DFT results

| crystal | space group | case | method | remark | result |
|---|---|---|---|---|---|
| α-cristobalite GeO2 | P41212 | - | GLLB-SC | - | hole mass (harmonic mean over directions) 3.239 m_e |
| WMoP2Sb2 | Cm | -1.2% biaxial strain in the (001) plane | MACE-MPA-0 (machine-learned potential) | - | energy relative to the unstrained cell 3.327 meV/atom; mean in-plane stress, positive in tension -2.508 GPa |
| AgAu2In | Cmc21 | - | hybrid DFT (HSE06) | - | volume 19 Å³/atom |
| AgInGa5 | P4/mmm | - | HISS+SOC | - | theoretical band gap 0.0 eV |
| CaZnSeTe | R3m | - | vdW-DF3-opt1 | - | lowest optical phonon at the zone centre (negative if imaginary) 15.01 cm⁻¹ |
| Ba2ZrHfO6 | P4/mmm | - | hybrid DFT (HSE06) | - | theoretical smallest direct gap 5.110 eV |
| MgIn2HfO6 | R-3 | -1.5% uniaxial strain along [1-100], other dimensions held | DFT (r2SCAN) | - | energy relative to the unstrained cell 2.716 meV/atom; uniaxial stress, positive in tension -4.291 GPa |
| C4H9NO4Se | Pc | -0.8% biaxial strain in the (001) plane | PET-OMat-S+D3(BJ) (machine-learned potential) | - | volume 10 Å³/atom |
| Y4AgZn | P4/mmm | - | hybrid DFT (HSE06) | - | theoretical band gap 0.0 eV |
| Kr | Im-3m | at 2 GPa | optB86b-vdW | doubtful | hole mass (harmonic mean over directions) 1.320 m_e |
| MgIr2CoC | P4/mmm | - | DFT (PBEsol) | - | volume 12 Å³/atom |
| Na2LiSbTe4 | I-4 | - | DFT (LDA) | - | theoretical smallest direct gap 0.239 eV |